ordered Sn0.2Ge0.8Te (space group Cm), (010) facet, d_slab = 8.4 Å
functional: PBEsol
electron affinity: 4.1 eV

In3P2As (space group P3m1), (11-20) facet, d_slab = 4.2 Å
functional: PBEsol
electron affinity: 3.5 eV

chalcopyrite CuGaSe2, (110) facet, d_slab = 8.0 Å
functional: PBEsol
electron affinity: 4.2 eV
lab value: CuGaSe2 (I-42d): electron affinity = 4 eV

CdBiS2Cl (space group Pnma), (001) facet, d_slab = 18.8 Å
functional: PBEsol
electron affinity: 4.1 eV